DFT results

formula, space group, system, method, remark, result
SiBrI₂(ads) → SiBrI(ads) + I(ads) on Si-terminated TaSi₂(101̄2), -, -, harmonic transition-state theory on r2SCAN+rVV10//rev-vdW-DF2, the same calculation in rev-vdW-DF2 missed its lab check on barriers; the surface itself rearranges, "300 °C reverse rate constant per site at unit coverages, log10(k/s⁻¹) 7.5"
vanadium(III) nitride (VN), "P6̄m2, no. 187", Co_V, optB86b-vdW on r2SCAN geometries, not checked against measurements, dissolution energy of Co with elemental bulk Co and V as reference states 3.48 eV
"freestanding HfO₂ membrane with (110) faces and 6 cation layers, derived from the tetragonal P42/nmc polymorph", -, "1 O replaced with 1 NH per face per 26 Å² surface unit cell, indices based on a 3.6 × 3.6 × 5.2 Å unit cell", LDA on r2SCAN+rVV10 geometries, "not checked against measurements; the film left that phase as it relaxed, and what it became depends on the search", "surface excess energy per unit area, averaged over the top and bottom surfaces and referenced to the crystal and free NH₃ and H₂O at 0 K 2.358 J/m2; energy measured from bulk monoclinic (P21/c) and reservoirs of free NH₃ and H₂O at 0 K 752.4 meV per cation"
CaTiO₃ perovskite, -, "(001) film at +2% biaxial strain, space group Pmn21", PBEsol, not checked against measurements, "lowest Γ-point optical phonon frequency (20-atom cell, no LO-TO splitting) 119 cm-1; ω_max(Γ) (optical modes, 20-atom cell, no LO-TO splitting) 789 cm-1"